revTPSS predicts that ordered Sn0.875Si0.125 in P-43m has an atomic volume of 33 Å³ per atom.

r2SCAN predicts that AlNiRuTa in P4mm has an atomic volume of 14 Å³ per atom.